Calculated properties

| compound | symmetry | system | theory | remark | result |
|---|---|---|---|---|---|
| Zn2Au4Dy3 | Pnma | - | r2SCAN+rVV10 | - | formation energy from the elements -0.80 eV atom⁻¹ |
| CdCN2 | I-42d | (100) surface | r2SCAN+rVV10 | - | γ_surf 0.56 J/m^2 |
| Y5Se2 | C2/c | - | DFT (LDA) | - | total magnetic moment per atom 0.00 Bohr magnetons per atom |
| Pd4Gd3Si4 | Immm | (112) slab | r2SCAN+rVV10 | - | γ_surf 1.63 J/m^2 |
| Ag4Ta7AsF48 | P1 | - | r2SCAN+D4 | the magnetic order is undecided | total magnetic moment per atom 0.07 Bohr magnetons per atom |
| Co5Fe3 | Cmmm | - | DFT (r2SCAN) | - | maximum local magnetic moment 3.05 Bohr magnetons; saturation magnetisation μ_0M_s 2.36 T; unsigned degree of spin polarisation at EF 58 %; energetic preference for ferromagnetism over the lowest-lying alternative ordering 137 meV per magnetic atom |
| SnCa6O8 | Fm-3m | - | an estimate of Ce³⁺'s light (r2SCAN+U ΔSCF and a learned potential's force constants, scaled to measurement) | - | estimated Ce³⁺ 5d→4f emission energy 2.43 eV |
| CeIrZn2 | Cmcm | (010) surface | DFT (r2SCAN) | on (010), next to Ce and Zn | energy of dissociatively adsorbed N2 with adjacent fragments, using the r²SCAN functional -2.36 eV |
| WLa2N3 | C2/m | - | DFT (r2SCAN) | - | formation energy from the elements -1.30 eV atom⁻¹ |
| Hf6CN | P-31c | - | DFT (r2SCAN) | - | total magnetic moment per atom 0.00 Bohr magnetons per atom |
| PbGeF6 | P21/c | NM calculation | PBE0 | - | formation energy from the elements -2.58 eV atom⁻¹ |
| BaIrGa3 | Imma | - | r2SCAN+rVV10 | - | elongation of the equilibrium crystal shape 1.03; flatness of the equilibrium crystal habit 1.09; Wulff area fraction of the main facet family 40 %; Wulff-averaged surface energy 1.046 J/m^2; formation energy E_f of 5 nm NPs -0.398 eV atom⁻¹; equilibrium crystal shape (ECS) sphericity Ψ 0.91 |
| In3Te4 | R-3m | (0001) surface | RPBE | - | energy of adsorption of CO (GGA-RPBE) -0.01 eV; energy of adsorption of COOH (GGA-RPBE) 0.71 eV; CO adsorption energy minus COOH adsorption energy using the RPBE functional -0.72 eV |
| Ba8SrAg6 | R-3 | - | DFT (r2SCAN) | - | volume 41.0 A^3/atom |
| Na2Sn4O9 | P-3c1 | - | hybrid DFT (HSE06) | - | total magnetic moment per atom 0.00 Bohr magnetons per atom |
| monazite LaPO4 | - | - | r2SCAN+U ΔSCF, scaled to measurement | - | lowest Ce³⁺ 4f–5d absorption energy 4.51 eV; photon energy of Ce(III) 5d-4f luminescence 3.89 eV |
| I3Br | P-1 | (111) slab | r2SCAN+rVV10 | - | γ_surf 0.18 J/m^2 |
| CaYO4 | Cm | - | DFT (r2SCAN) | - | shear modulus of elasticity 24 GPa; Young's modulus E 67 GPa |
| Pb2As2Te5 | P-3m1 | - | hybrid DFT (HSE06) | - | calculated minimum vertical gap between the valence and conduction bands 0.74 eV; calculated Eg^SOC 0.26 eV |
| Mo3TiSc17O36 | P1 | - | DFT (r2SCAN) | - | bulk elastic modulus 183 GPa |
| beta-MgMoO4 | C2/m | - | DFT (r2SCAN) | - | EST (electron) 0.89 eV; self-trapped electron level depth 2.04 eV |
| WSr3N4 | Pmn21 | - | DFT (r2SCAN) | - | formation energy from the elements -1.14 eV atom⁻¹ |
| VCa2N3 | C2/c | - | r2SCAN, from the elastic constants | - | polycrystalline longitudinal sound velocity 7.18 km/s; polycrystalline transverse sound velocity 4.01 km/s; Debye temperature (TD) derived from the elastic tensor 547 K |
| HfSeS | P3m1 | - | r2SCAN+rVV10 | - | volume 23.8 A^3/atom |
| Zn2CdMg28GeO32 | I4/mmm | - | r2SCANh | - | formation energy from the elements -2.73 eV atom⁻¹ |
| Nb2B3 | Cmcm | - | r2SCAN+rVV10 | - | calculated bandgap 0.00 eV |
| Zr10Si3Sb3F | P-62m | NM calculation | DFT (r2SCAN) | - | formation energy from the elements -0.94 eV atom⁻¹ |
| HoB | Cmcm | - | r2SCAN+rVV10 | - | volume 17.7 A^3/atom |
| CuTb2KS4 | Cmcm | - | DFT (r2SCAN) | 4f moments left out | total magnetic moment per atom 0.00 Bohr magnetons per atom |
| m = 4 monophosphate tungsten bronze W2O8P | - | - | r2SCAN+rVV10 | - | calculated bandgap 0.00 eV |
| Si2Se | Cmcm | - | HSE06+D3 | - | calculated bandgap 0.41 eV |
| alpha-Zr | P63/mmc | (0001) surface, slab: large | RPBE | - | DFT-RPBE adsorption energy E_ads of H -0.97 eV; DFT-RPBE adsorption energy E_ads of Cl -2.48 eV; DFT-RPBE ΔΔE_ads(H − Cl) 1.52 eV |